Simulation summary

compound  space group  case  functional  remark  result  lab value
sodium lutetium niobium oxide NaLu$_2$NbO$_6$  Pnnm  -  DFT-r2SCAN  -  calculated density 6.98 g/cc; decomposition energy ΔE$_d$ (compound minus competing phases) 45 meV atom⁻¹; E$_{coh}$ 6.58 eV atom⁻¹  -
Eu$_2$SiSe$_4$  P2$_1$/m  -  r²SCAN+rVV10  -  computed smallest direct band-gap energy E$_g$,dir 0.22 eV  -
TlRbGeTe$_4$  I-4  -  r²SCAN+rVV10  -  modulus of elasticity in shear 7.8 GPa; elastic modulus 19.5 GPa  -
beryllium gallium oxide BeGa$_2$O$_4$  Fd-3m  -  DFT-PBE  -  net spin moment 0.00 μB/atom  -
Cs3Rb3Au2(N3)4  C2/m  gap: HSE06, wavelength: 589, thickness: 500  r²SCAN+rVV10 with independent particles and HSE06's gap, where absorption reaches 1 per μm  by direct transitions alone, 1.26 eV above the indirect gap  absorption onset (α = 1 μm⁻¹) 2.29 eV  -
boric oxide  C2  -  DFT-PBE  -  calculated density 0.81 g/cc; E$_{coh}$ 6.75 eV atom⁻¹  B2O3 (amorphous, vitreous): density = 1.8766 g/cm³ (273 K); B2O3 (phase not stated): cohesive energy = 748.81 kcal/mol, or 6.4943 eV per atom (single crystal, 0 K)
Tl2CrNbCl6  C2/m  -  DFT-r2SCAN  -  calculated density 4.85 g/cc; decomposition energy ΔE$_d$ (compound minus competing phases) 92 meV atom⁻¹; E$_{coh}$ 3.46 eV atom⁻¹  -
Ag$_3$SO$_4$  P-3  -  r²SCAN+D4  -  ΔH$_f$ -0.87 eV atom⁻¹  -